Crystal  Space group  Functional  E_form [eV per atom]
ScBC  P63/mmc  r2SCAN meta-GGA  -0.66
Zn3Ag2Ca  P6/mmm  r2SCAN meta-GGA  -0.24